The initial uptake of (cyclopentadienyl)trimethoxohafnium with no inhibitor on bare W(110) vs. a-SiO₂ (4.1 OH/nm²) (precursor partial pressure 10 Pa) was studied in transition-state theory on rev-vdW-DF2//r2SCAN+rVV10 (no better than guessing on published processes) (remark: this method missed its lab check on sticking probabilities; first steps on ideal surfaces, not a film's selectivity; one patch of a glass that a learned potential made; the slab has a lower form; this approach missed its lab check on selectivity; uptake on W(110) may be too high), where its log10 of the uptake rate on W(110) over that on SiO2 (150 °C) equals 0.0, its log10 of the uptake rate on W(110) over that on SiO2 (250 °C) equals 0.3 and its log10 of the uptake rate on W(110) over that on SiO2 (350 °C) equals 1.6.